With DFT (r2SCAN), we obtain for the (100) surface of Cs2IrClBr5 (space group I4mm) (7.4 Å film) a largest spin moment on one atom of 0.604 μB.